First-principles data

| formula | functional | E_seg (bulk → site) [eV] | change in electron barrier height (ΔΦB,n) [eV] |
|---|---|---|---|
| substitutional antimony impurity at the amorphous-Ti0.50Si0.50-on-Si contact (sample 17, atomic plane 2, Si site 3, first shell of 1 Ti and 4 Si) | HSE06 + SOC | -0.674 | -0.188 |
| aluminum impurity occupying silicon site 2 in plane 5, surrounded by 4 Si, at an amorphous Ti0.50Si0.50 contact on silicon (sample 20) | HSE06 + SOC | -0.257 | 1.20 |